DFT results

Within r²SCAN, a monoclinic Li₃AlGa₂O₆(010) slab (Cm) (d_slab = 9.2 Å) is found to have an electron affinity χ of 3.76 eV.